Simulation summary

HSE06 hybrid DFT gives interstitial Mo in wurtzite GaN (P63mc) (charge +3, spin 3/2, about Cs symmetry, nucleus: Ga with 4 N at 1.91 to 2.02 Å, 2.81 Å from the atom with the most spin) (remark: the sign means little, as η is near 1) a quadrupole coupling eQVzz/h of ⁶⁹Ga of 27.1 MHz and a field-gradient asymmetry η of 0.92.